First-principles data

| Compound | Space group | System | Functional | Remark | Result |
|---|---|---|---|---|---|
| TiB2 | P6/mmm | Zn on Ti's site | PBEsol on r2SCAN geometries | not checked against measurements; may not be converged with the cell's size | solution energy of Zn relative to bulk Zn and bulk Ti 5.10 eV |
| NbC | Fm-3m, No. 225 | Ga at the Nb position, Δμ_i ≤ 0 and vacancy E_f ≥ 0 as the only bounds on the rich limits, no limits from other compounds | r2SCAN | not checked against measurements | heat of solution of bulk gallium at the Nb-rich limit 2.67 eV; heat of solution of bulk gallium at the C-rich limit 2.60 eV |
| interstitial Pt atom in amorphous hydrogenated silicon nitride, a-SiN:H, containing 20 at.% H | - | charge q = +1, E_F − E_VBM = E_g/2, mean of the per-cell minimum-energy sites | r2SCAN | not checked against measurements; the glass is a bond-switching model; the glass settled further in some cells | E_sol (ref. bulk Pt) 2.10 eV; solution energy relative to a free platinum atom -3.57 eV |
| TaN | P-62m, No. 189 | Cu at the Ta position, most favorable crystallographically distinct site | PBEsol on r2SCAN geometries | not checked against measurements; may not be converged with the cell's size | solution energy of Cu relative to bulk Cu and bulk Ta 3.40 eV |